Simulation summary

At the SCAN level, Fe4MnV (F-43m) (cell parameters taken from VMoFe4) (remark: doubtful) shows a net moment of 1.91 μB per atom.

At the WC level, NiPtFeMn (P4mm) (remark: not the ground state) shows a net moment of 2.00 μB per atom.

According to r2SCAN, Ni8Pd4Co (C2/m) has a net moment of 0.72 μB per atom.

At the HSE06 level, CoCu3 (Cmcm) (spins up-up-down-down) shows a net moment of 0.00 μB per atom.

At the r2SCAN level, AlCrCd2O5 (Ima2) shows a net moment of 0.33 μB per atom.

According to PBEsol+SOC, Ni3Sn-type InNi3 has a net moment of 0.12 μB per atom.

At the PBEsol+SOC level, UFe2Si2 (I4/mmm) shows a net moment of 0.02 μB per atom.

At the HSE06 level, C8H24N6NiO4 (P-1) shows a net moment of 0.05 μB per atom.

At the TM level, CoRhMnSi (F-43m) (-3% isotropic strain within the (001) plane) shows a net moment of 1.25 μB per atom.

According to PBEsol, alpha-manganese(II) sulfate (+4.5% [010]/[100] shear strain) has a net moment of 0.83 μB per atom.

According to r2SCAN, MnS2 (Fd-3m) (on the lattice of TiS2) has a net moment of 1.00 μB per atom.

According to r2SCAN, uranium dibismuthide (UBi2) (P4/nmm) (remark: not the ground state) has a net moment of 0.81 μB per atom.